BiAsPoS2 (P21/c) was studied in HSE06, where its computed least direct gap equals 1.53 eV.
Within r2SCAN, Ba2Mn2As2O (C2/m, monoclinic) is found to have a computed least direct gap of 1.16 eV.
BaBO2Cl (P21, monoclinic) was studied in HSE06, where its computed least direct gap equals 7.08 eV.
Within HSE06, Ba3Mo2O5I2 (I4/mmm) is found to have a computed least direct gap of 2.34 eV.